Simulation summary

| Crystal | Functional | Remark | Calculated Tauc optical gap [eV] | Optical constant n at 633 nm |
|---|---|---|---|---|
| melt-quenched amorphous Si0.86B0.14Ox | r²SCAN with HSE06's shift | a learned potential made the glass | 8.401 | 1.460 |